- In4N3P [P3m1, #156], neutral V_P center, 32-atom simulation cell, with respect to the elemental phases: HSE06 (remark: doubtful: it includes the strain energy of another functional's geometry) defect formation enthalpy ΔHf 0.43 eV
- Y6Cu6InGe2 [C2/m, #12]: PET-OMAD-S (machine-learned potential) incompressibility 77 GPa
- Sn5TeSe5 [P-1, #2], S_Se center (site 1 of 3), site fraction 1/15: r2SCAN (remark: doubtful: the cells may differ in a second way, such as a distortion that only some of them made, so their differences needn't come from the stated change) density of electronic states g(E) within roughly 0.4 eV on either side of the Fermi level 0.341 states/eV per atom
- NaLa2FeO6 [R-3], Sr substituting for La, 1 in 6: PBEsol+DMFT long-time d-shell moment in the paramagnet (maximum over sites) 2.825 μ_B, max. d-shell μ_inst 3.099 μ_B